DFT-LDA gives a Mo-for-Ta substitution in L12 TaCo$_{3}$ in Pm-3m (1 in 8) (remark: doubtful: it includes the strain energy of another functional's geometry) a substitution energy of 0.8 eV.
GGA-PBEsol gives Rh$_{2}$CoAl$_{3}$ in P4/mmm an energy of formation of -0.9 eV/atom.
r²SCAN predicts that a Br-for-B substitution in α-MoB$_{2}$ in P6/mmm (1 in 16) has a substitution energy of 6.1 eV.
HSEsol gives In$_{2}$BiSbO$_{4}$ in P2/m (remark: doubtful) a density of states within about 0.4 eV of the Fermi level of 0.142 states/eV per atom.
vdW-DF3-opt2 predicts that the (0001) surface of Bi2S3 in R-3c (6.2 Å film) has an electron affinity of 4.1 eV.
HSE predicts that Zn substituting for Ge in A15 Mo3Ge in Pm-3n (1 in 8) has a density of states within about 0.4 eV of the Fermi level of 0.396 states/eV per atom.
HSE predicts that a Pt-for-Au substitution in Heusler ZrAu$_{2}$In (1 in 16) has a density of states within about 0.4 eV of the Fermi level of 0.243 states/eV per atom.
GGA-PBEsol predicts that a (0001) film of Fe7Ni2 (about 7 Å thick ({111} on the underlying cubic axes), with Mn for the outermost Fe) has a work function of 3.8 eV.